trifluoromethyl iodide (CIF3) (space group Cmce) / DD-RSH-CAM with spin-orbit coupling / theoretical excess of the smallest direct bandgap over the fundamental bandgap at the DD-RSH-CAM level 0.15 eV